With r2SCAN meta-GGA, we obtain for orthorhombic CoLi2S2 (#24) a max. atomic moment of 2.30 μB, a magnetic polarization J of 0.00 T and a lowest energy among non-FM spin configurations, referenced to FM of -79 meV per magnetic atom.